DFT results

LaLu2F3At6 (Cm) was studied in rVV10, where its hole eff. mass (directional harmonic avg.) equals 0.418 mₑ.
CuAgCdSnSe4 (#82) was studied in TASK, where its hole eff. mass (directional harmonic avg.) equals 0.210 mₑ.
SnC5Si2 (#82) was studied in r²SCAN+SOC, where its hole eff. mass (directional harmonic avg.) equals 0.443 mₑ.
ZnTlAlSeTe3 (#1) was studied in r²SCAN, where its hole eff. mass (directional harmonic avg.) equals 0.232 mₑ.
Mg4BrClI6 (#8) was studied in SCAN+rVV10, where its hole eff. mass (directional harmonic avg.) equals 0.683 mₑ.
Within PBEsol, Cd4SSe2Te (P-4m2) is found to have a hole eff. mass (directional harmonic avg.) of 0.145 mₑ, a Voigt–Reuss–Hill shear modulus of 15.31 GPa, a Young's modulus (Voigt–Reuss–Hill average) of 41.75 GPa, an elastic modulus C11 of 77.88 GPa and an elastic modulus C12 of 32.04 GPa.
Within SCAN+rVV10, YAgS2 (#113) is found to have a hole eff. mass (directional harmonic avg.) of 0.662 mₑ.
Within vdW-DF-cx, CdAl2SeTe3 (P1) (remark: doubtful) is found to have a hole eff. mass (directional harmonic avg.) of 0.379 mₑ.
BeHgGeTe4 (#82) was studied in LDA (remark: doubtful: the gap is so narrow that the bands may be inverted), where its hole eff. mass (directional harmonic avg.) equals 0.108 mₑ.
Al2CS (#122) was studied in PBEsol (remark: doubtful), where its hole eff. mass (directional harmonic avg.) equals 0.485 mₑ.
BaSr2SiO5 (#69) was studied in PBEsol (remark: doubtful), where its hole eff. mass (directional harmonic avg.) equals 1.039 mₑ.
Within WC, NaSnAs (#156) is found to have a hole eff. mass (directional harmonic avg.) of 0.413 mₑ.
Within r²SCAN, AgGaGeO4 (#82) (remark: doubtful) is found to have a hole eff. mass (directional harmonic avg.) of 3.274 mₑ.
Within r²SCAN, LiBSe2 (#122) is found to have a hole eff. mass (directional harmonic avg.) of 0.390 mₑ.
Within r²SCAN, MgAg2SiTe4 (#121) is found to have a hole eff. mass (directional harmonic avg.) of 0.286 mₑ.
CsYSSe (R3m) was studied in r²SCAN (remark: doubtful), where its hole eff. mass (directional harmonic avg.) equals 0.679 mₑ.
Within HLE16, RbBeAs (#187) (remark: doubtful) is found to have a hole eff. mass (directional harmonic avg.) of 0.416 mₑ.
Li2Ba2ZrSe3S2 (#12) was studied in r²SCAN, where its hole eff. mass (directional harmonic avg.) equals 0.780 mₑ and its maximum zone-centre phonon frequency ω_max of the modelled cell equals 416.4 cm^-1.
Al2CTe (#122) was studied in rMS-RPBEl, where its hole eff. mass (directional harmonic avg.) equals 0.426 mₑ.
Within r²SCAN, SrAg2Te2 (#139) is found to have a hole eff. mass (directional harmonic avg.) of 0.442 mₑ.
Within r²SCAN, Li2SrPbAs2 (P-3m1) is found to have a hole eff. mass (directional harmonic avg.) of 0.250 mₑ and a median optical transition energy E_med of 2.542 eV.
Within r²SCAN, Cu2CdI4 (#111) is found to have a hole eff. mass (directional harmonic avg.) of 0.702 mₑ.
MgTlBi (#216) was studied in WC (remark: doubtful), where its hole eff. mass (directional harmonic avg.) equals 0.123 mₑ.
KNa4F5 (R-3m) was studied in r²SCAN (remark: doubtful), where its hole eff. mass (directional harmonic avg.) equals 3.425 mₑ.